[r²SCAN] amorphous In-Ga-Zn oxide (In:Ga:Zn = 2:2:1), O atom (bonded to 1 In, 1 Ga and 1 Zn; to 2 In, 1 Ga and 1 Zn without the defect; 1.54 Å from the defect) at interstitial H (charge +1; as a hydroxyl; nearest metals In at 2.3 Å, In at 2.6 Å, In at 2.7 Å, In at 2.7 Å and Ga at 3.0 Å) (remark: not checked against measurements; a learned potential made the glass; includes a lasting rearrangement of the glass; without the cell's charged background, about 0.2 eV higher per unit of positive charge; with the core hole its sign may differ): ΔE_B(O 1s, initial state) with respect to the pristine-film O average = -0.04 eV, initial-state O 1s core-level shift (CLS) from the same atom's binding energy in the pristine structure = 0.09 eV
[ωB97M-V//ωB97X-D3(BJ)] dissociative electron ionisation of an isolated Ti(SiCl3)Cl3 molecule giving neutral Ti(SiCl3)Cl2, Cl⁺ and 2 outgoing electrons (remark: not checked against measurements): thermodynamic energy threshold E_thr at 0 K = 16.56 eV
[r2SCAN+rVV10] one Ti adatom on free-standing monolayer 1H-MoS2 carrying a columnar O double substitution of S (remark: this method missed its lab check): transition-state energy relative to the isolated atom, for passage through the sheet = -1.13 eV, energy relative to bulk Ti at the transition state for passing through = 3.74 eV, energy at the top of the pass-through path measured from the adatom state on the pristine monolayer = 1.31 eV
[LDA] polar orthorhombic (Pca21) Hf0.5Zr0.5O2 with Ca on 3.12% of the cation sites and compensating vacancies on 1.56% of the O sites, (111) film at +1% biaxial strain, one quasi-random Zr16Hf15CaO63 cell, single domain, axis 1 the long one and 3 along the polarization as counted from fluorite (remark: not checked against measurements): elastic stiffness constant C44 = 82 GPa, elastic stiffness constant C55 = 82 GPa, elastic stiffness constant C66 = 116 GPa
[PBEsol on r2SCAN+rVV10 geometries] a free-standing (101) film of 4 cation layers cut from polar orthorhombic (Pca21) Hf0.5Zr0.5O2, polar axis c, Hf and Zr in alternate planes, with 1 × (OH⁻ added on the positive face and H⁺ added on the negative face) per 37 Å² cell (remark: not checked against measurements): surface energy σ (mean of both faces, relative to the crystal and free H2O at 0 K) = 1.2 J/m², energy measured from the monoclinic (P21/c) bulk and a reservoir of free H2O at 0 K = 733.0 meV per cation, E(parent bulk) − E(monoclinic P21/c bulk) = 55.2 meV per cation, adsorption energy ΔE_ads of H2O on the bare slab, normalized per pair of surface charges added (negative if stabilizing) = -2.416 eV
[harmonic transition-state theory on RPBE//rev-vdW-DF2] Al–amidinate bond cleavage on Al/Co-terminated CoAl(110) (Al(iPr-amd)I2* → AlI2* + iPr-amd*), iPr-amd: N,N'-diisopropylacetamidinate (remark: a bond is so stretched that an adsorbate may be little more than its pieces; only an estimate, as no saddle converged; further bonds break past the saddle): log10 of the reverse rate constant in s⁻¹ at 300 °C, per site at unit coverages = -7.7
[r²SCAN] amorphous ternary oxide containing indium and zinc in a mole ratio of 2 to 1, Zn atom (bonded to 4 O; 2.74 Å from the defect) at interstitial H (charge -1; as H on metal; nearest metals Zn at 1.7 Å, In at 2.0 Å, Zn at 2.7 Å, In at 2.8 Å and In at 3.2 Å) (remark: not checked against measurements; a learned potential made the glass; usually not the lowest form at this charge; without the cell's charged background, about 0.2 eV higher per unit of positive charge; with the core hole its sign may differ): ΔE_B(Zn 1s, initial state) with respect to the pristine-film Zn average = -0.07 eV, initial-state Zn 1s core-level shift (CLS) from the same atom's binding energy in the pristine structure = 0.08 eV
[r²SCAN] a-InGaZnO (In:Ga:Zn = 2:1:3), O atom (bonded to 2 In and 1 Zn; 2.67 Å from the defect) at interstitial H (charge -1; as a hydroxyl; nearest metals In at 2.5 Å, Zn at 2.7 Å, In at 2.8 Å, In at 2.8 Å and In at 3.1 Å) (remark: not checked against measurements; a learned potential made the glass; it may ionize in a larger cell; metals trap two of the electrons, and in HSE06 such forms are almost never as stable as charge +1; includes a lasting rearrangement of the glass; without the cell's charged background, about 0.2 eV higher per unit of positive charge; with the core hole its sign may differ): ΔE_B(O 1s, initial state) with respect to the pristine-film O average = -0.46 eV, initial-state O 1s core-level shift (CLS) from the same atom's binding energy in the pristine structure = -0.30 eV
[r²SCAN] H_i point defect near the interface of a-Al2O3 on a-InGaZn4O7, site in a-Al2O3 at 4.5 Å from interface no. 1, bound to 1 O in the +1 state and to 2 Al in the -1 state (remark: one site in one model; the same calculation in HSE06 missed its lab check): U_eff (q = 0) = -3.47 eV
[r2SCAN-D4//ωB97X-D3(BJ)] gaseous C3F6, name: hexafluoropropene (remark: not checked against measurements): negative-ion vertical detachment energy = 1.95 eV
[RPBE ΔSCF on r2SCAN+rVV10 geometries] clean CoSi2(111) surface with Si–Co–Si trilayer termination, surface Co atom (bonded to 7 Si, and to Ti of the adsorbate; 0.5 Å below the adsorbate-free surface's top heavy atom) beside intact adsorbed TiF4, surface coverage 0.91 nm⁻² (remark: its lab check passed, but had no case like this): Co 2p3/2 chemical shift referenced to the substrate's own Co 2p3/2 line = 0.19 eV
[CCSD(T)//PBE0-D3(BJ)] gas-phase reaction BiH2Br → BiH + HBr (remark: not checked against measurements; spin-orbit coupling is treated only roughly): ΔH_rxn at 298 K = 86.4 kJ mol⁻¹
[harmonic transition-state theory on rev-vdW-DF2] reaction Mo((CH3)3CN)2(N(CH3)2)2* → Mo(CH3C(CH2)(CH3)N)((CH3)3CN)(N(CH3)2)2* + H* on Mo(110) precovered with 4.6 NH per nm², simulation cell of 1.75 nm² in the surface plane (remark: this method missed its lab check on clean surfaces' barriers; may be too fast, as any rise to the separated fragments isn't counted): log10 of the forward rate coefficient in s⁻¹ at 200 °C = 6.3, log10 of the forward rate coefficient in s⁻¹ at 300 °C = 7.4, log10 of the forward rate coefficient in s⁻¹ at 400 °C = 8.2, log10 γ (reaction probability per gas-phase collision with the surface, no blocking by the layer, 300 °C) = 0.0
[GGA-PBEsol] monoclinic (P21/c) ZrO2 with Lu on 6.25% of the cation sites and Ta on 6.25% of the cation sites, stress-free, one quasi-random Zr28Lu2Ta2O64 cell: average low-frequency dielectric constant at constant strain = 20.8, smallest principal static relative permittivity, strain-clamped = 16.9, ε_2^S (static, ε_1^S ≤ ε_2^S ≤ ε_3^S, principal values) = 21.8, maximum principal value of the clamped static dielectric tensor (constant strain) = 23.8
[r²SCAN] diniobium nitride (P-31m), Co impurity, element-rich limits at μ_i = μ_i(pure element) or where a vacancy formation energy reaches zero, other compounds neglected (remark: not checked against measurements; this route is in doubt): Q_int (equilibrium, Nb-rich, from the most stable site) = 2.46 eV, Q_int (equilibrium, N-rich, from the most stable site) = 4.04 eV
[LAK on r2SCAN geometries] amorphous InGaZnO4 quenched at 3 K/ps, O atom (bonded to 2 In and 1 Ga at 1.90 to 2.13 Å), pristine, quenched model 4 (remark: such values missed their lab check; a learned potential made the glass): NQCC C_Q for ¹⁷O = 5.32 MHz